crystal; system; theory; remark; result
antipolar Pbca HfO₂ (100) slab in vacuum (6 cation layers); indices in the a, b, c = 10.0, 5.2, 5.0 Å setting, adsorbate-free; HSE06 on r2SCAN+rVV10 geometries; "not checked against measurements; the k-mesh can miss a band edge"; electron affinity (EA) based on the bulk conduction band edge, averaged over the top and bottom surfaces 2.65 eV
freestanding (001)-oriented Hf₀.₅Zr₀.₅O₂ thin film 4 cation layers thick, cut from the ferroelectric orthorhombic Pca2_1 phase; polar c axis, layer-by-layer Hf/Zr ordering, OH⁻ and H⁺ adsorbed on the positive and negative faces respectively, each at 1 per 26 Å²; one-shot HSE06 on r2SCAN+rVV10 orbitals and geometries; "not checked against measurements; sensitive to the arrangement of H; the k-mesh can miss a band edge"; "depth of the bulk conduction band minimum below the vacuum level of the positive polar face 1.88 eV; bulk-referenced electron affinity (negative polarization face) 1.82 eV"